Calculated properties

Crystal  System  Method  Remark  F 1s binding energy (referenced to the vacuum level of the adsorbate-free surface, calibrated to one measured line) [eV]
clean α-Al2O3(0001) surface  F atom (bonded to B; one of 2 alike) of intact adsorbed BF3, adsorption density 0.73 nm⁻²  HSE06 ΔSCF on r²SCAN+rVV10 geometries  its lab check passed, but had no case like this; partly dissociated, with a bond stretched by over 18%  691.29